Simulation summary

At the HSE06 level, the C_Si–N_C pair in 4H-silicon carbide (4H polytype, charge 0, spin 1/2, on the hexagonal site of C and the quasi-cubic site of Si, about Cs symmetry, nucleus: Si with 4 C at 1.88 to 1.91 Å, 2.66 Å from the atom with the most spin) (remark: the isotropic part lacks core polarization) shows a ²⁹Si HFC A_xx (principal value of smallest magnitude) of -53.8 MHz, a ²⁹Si A-tensor principal component of second-largest magnitude of -55.4 MHz and a largest-magnitude principal component of A(²⁹Si) of -66.2 MHz.